Computed values

At the HSE06 level, MgNiSn2O6 in R3 (no spin) shows a calculated band-gap energy of 0.00 eV.